r²SCAN molecular dynamics predicts that the recoil ejection of Si from the surface of adsorbate-free Si0.5Ge0.5(100) with p(2×2) dimer buckling (kick along the outward normal to the Si atom, which has 2 Si-Ge and 1 Si-Si bonds to the surface and lies 0.90 Å below the highest atom, 1.22 nm² cell at 0 K, one trajectory after a recoil of 6.718 eV) has a force on Si at 88.49 fs (positive back toward the surface) of 0.56 eV/Å, a force on Si at 116.31 fs (positive back toward the surface) of 0.33 eV/Å and a force on Si at 156.06 fs (positive back toward the surface) of 0.21 eV/Å.